[r²SCAN+D3(BJ)] InGaSSe (space group R3m), sheet, 1 layer: cleavage energy E_cl = 0.18 J m⁻²